DFT results

Crystal	System	Functional	Remark	Result
interstitial H atom in the vicinity of the a-HfO2/a-InGaZn4O7 interface	6.4 Å from interface 2 in a-InGaZn4O7, bonded to 1 O for q = +1 and to 1 Ga for q = -1	HISS	one site in one model; one charge is only metastable; the glass itself may hold the carrier; the same calculation in HSE06 missed its lab check	+1/-1 trap level above the valence band edge of amorphous InGaZn4O7 4.13 eV
oxygen vacancy (V_O) close to the interface between amorphous Al2O3 and amorphous InGaZn4O7	3.7 Å from interface 1 in a-InGaZn4O7, coordinated by 1 In and 3 Zn	TASK	one site in one model; not converged with the cell's size; a lower structure may be missing; the same calculation in HSE06 missed its lab check	+2/0 trap level above the valence band edge of amorphous InGaZn4O7 1.07 eV